Calculated properties

[MACE-MPA-0 (machine-learned potential)] CrCs2F6Na in Fm-3m, No. 225: isotropic shear modulus μ (Hill approximation) = 18.86 GPa, isotropic Young's modulus in the Voigt–Reuss–Hill (VRH) scheme = 48.05 GPa, elastic modulus C11 = 52.88 GPa, elastic modulus C12 = 26.70 GPa, elastic modulus C44 = 24.09 GPa, Voigt-Reuss-Hill Poisson ratio ν_VRH = 0.274
[MACE-MPA-0 (machine-learned potential)] Mo2N4NbZr in P-3m1, No. 164: isotropic shear modulus μ (Hill approximation) = 71.77 GPa, isotropic Young's modulus in the Voigt–Reuss–Hill (VRH) scheme = 198.6 GPa, elastic modulus C11 = 406.3 GPa, elastic modulus C12 = 205.1 GPa, elastic modulus C13 = 222.3 GPa, elastic modulus C33 = 460.1 GPa
[PET-OMat-S (machine-learned potential)] BaCl3Rb in R-3, No. 148: isotropic shear modulus μ (Hill approximation) = 4.57 GPa, isotropic Young's modulus in the Voigt–Reuss–Hill (VRH) scheme = 12.33 GPa, elastic modulus C11 = 23.76 GPa, elastic modulus C12 = 14.66 GPa, elastic modulus C13 = 10.00 GPa, elastic modulus C33 = 13.64 GPa
[rev-vdW-DF2] BiSeBr in P63mc: isotropic shear modulus μ (Hill approximation) = 12.24 GPa, isotropic Young's modulus in the Voigt–Reuss–Hill (VRH) scheme = 31.05 GPa, elastic modulus C11 = 52.29 GPa, elastic modulus C12 = 19.92 GPa, elastic modulus C13 = 12.01 GPa
[MACE-MPA-0 (machine-learned potential)] BiGaNi2O6 in R3, No. 146: isotropic shear modulus μ (Hill approximation) = 76.73 GPa, isotropic Young's modulus in the Voigt–Reuss–Hill (VRH) scheme = 200.9 GPa, elastic modulus C11 = 290.7 GPa, elastic modulus C12 = 131.7 GPa, elastic modulus C13 = 117.9 GPa, elastic modulus C33 = 264.4 GPa
[PET-OMat-S (machine-learned potential)] VNi3Se4 in Ima2: isotropic shear modulus μ (Hill approximation) = 16.14 GPa, isotropic Young's modulus in the Voigt–Reuss–Hill (VRH) scheme = 42.54 GPa, ω_max(Γ) of the simulation cell = 329.4 cm⁻¹, energy relative to the P-43m ordering = 126.4 meV atom⁻¹, Voigt-Reuss-Hill Poisson ratio ν_VRH = 0.318, polycrystalline longitudinal sound velocity = 3.213 km s⁻¹
[MACE-MPA-0 (machine-learned potential)] BaCdSr2Te4 in P2/m, No. 10: isotropic shear modulus μ (Hill approximation) = 8.10 GPa, isotropic Young's modulus in the Voigt–Reuss–Hill (VRH) scheme = 22.46 GPa, Voigt-Reuss-Hill Poisson ratio ν_VRH = 0.386, polycrystalline longitudinal sound velocity = 2.898 km s⁻¹, transverse sound velocity vt of the polycrystalline aggregate = 1.249 km s⁻¹, Debye temperature from elastic wave velocities = 125.7 K
[MACE-MPA-0 (machine-learned potential)] HfN4Sc3 in Cmmm, No. 65: isotropic shear modulus μ (Hill approximation) = 175.0 GPa, isotropic Young's modulus in the Voigt–Reuss–Hill (VRH) scheme = 414.0 GPa, Voigt-Reuss-Hill Poisson ratio ν_VRH = 0.183, polycrystalline longitudinal sound velocity = 8.204 km s⁻¹, transverse sound velocity vt of the polycrystalline aggregate = 5.112 km s⁻¹, Debye temperature from elastic wave velocities = 744.2 K
[SG4] perovskite magnesium metagermanate: isotropic shear modulus μ (Hill approximation) = 117.4 GPa, isotropic Young's modulus in the Voigt–Reuss–Hill (VRH) scheme = 294.8 GPa, Voigt-Reuss-Hill Poisson ratio ν_VRH = 0.255, polycrystalline longitudinal sound velocity = 8.278 km s⁻¹, transverse sound velocity vt of the polycrystalline aggregate = 4.745 km s⁻¹ [observed: MgGeO3 (ilmenite structure, R-3): longitudinal speed of sound 7.97 km/s (polycrystal), transverse speed of sound 4.21 km/s (polycrystal)]
[DFT (r2SCAN)] CdCu2In2Se5 in Cm, No. 8: isotropic shear modulus μ (Hill approximation) = 21.11 GPa, isotropic Young's modulus in the Voigt–Reuss–Hill (VRH) scheme = 56.56 GPa, Voigt-Reuss-Hill Poisson ratio ν_VRH = 0.340, polycrystalline longitudinal sound velocity = 3.922 km s⁻¹, transverse sound velocity vt of the polycrystalline aggregate = 1.933 km s⁻¹, Debye temperature from elastic wave velocities = 219.8 K
[PET-OMat-S (machine-learned potential)] CaNbO2 in R-3m, No. 166: isotropic shear modulus μ (Hill approximation) = 88.85 GPa, isotropic Young's modulus in the Voigt–Reuss–Hill (VRH) scheme = 228.0 GPa, ω_max(Γ) of the simulation cell = 494.7 cm⁻¹, Voigt-Reuss-Hill Poisson ratio ν_VRH = 0.283, polycrystalline longitudinal sound velocity = 7.186 km s⁻¹, transverse sound velocity vt of the polycrystalline aggregate = 3.951 km s⁻¹
[PET-OMat-S (machine-learned potential)] Hf3W in Immm, on the lattice of Ta3W: isotropic shear modulus μ (Hill approximation) = 55.50 GPa, isotropic Young's modulus in the Voigt–Reuss–Hill (VRH) scheme = 152.3 GPa, Voigt-Reuss-Hill Poisson ratio ν_VRH = 0.372, polycrystalline longitudinal sound velocity = 4.022 km s⁻¹, transverse sound velocity vt of the polycrystalline aggregate = 1.813 km s⁻¹, Debye temperature from elastic wave velocities = 233.6 K